Calculated properties

RhBiSb in #14, (111̄) slab
functional: r2SCAN+rVV10
vacuum work function: 4.2 eV

rock-salt BaO in #225
functional: HSE
calculated smallest direct gap: 3.27 eV
calculated E_g (with SOC): 3.23 eV
observed: smallest direct gap 3.98 eV (NaCl type, single crystal, 2 K, direct gap at X point), band gap 3.8 eV (cubic, 300 K)

Th5Pt2In4 in Pbam, (100) surface
functional: r²SCAN
γ_surf: 1.2 J/m2

LiCa₇Te₈F₄₈ in #107
functional: r²SCAN
volume: 20 Å³ per atom

Sc₂WRe₃ in #194, (101̄1) slab
functional: r²SCAN
γ_surf: 2.9 J/m2

BaSrHf2O6 in P4/mmm
functional: RPA on RPBE's orbitals, for r2SCAN's lowest face
surface energy in the random phase approximation: 1.31 J/m2

TaNi4IrAuTe2 in C2/m
functional: r²SCAN
calculated band gap: 0.0 eV

NbSCl in Pnnm
functional: HSE06+D3
net spin moment: 0.0 μB per atom

SrNb₂Se₄ in #57
functional: r2SCAN+rVV10
formation energy: -1.4 eV/atom

Mg₂VO₄ in #91
functional: HSE
calculated band gap: 2.9 eV

Ta₅S₂ in #139, (001) slab
functional: r2SCAN+rVV10
γ_surf: 0.4 J/m2

Mg₁₂Zn₇Al₂ in #147, (0001) slab
functional: PET-MAD
machine learning force field (MLFF) energy of nondissociative H₂O adsorption at MLFF-relaxed geometries: -0.44 eV